First-principles data

[ωB97M-V//r2SCAN+rVV10] SiH2(NHtBu)2 adsorbed on α-quartz SiO2(0001) with 9.7 geminal silanols per nm², coverage 0.70 per nm², intact (remark: the same calculation in r2SCAN+rVV10 missed its lab check): adsorption energy (negative if bound) = -0.83 eV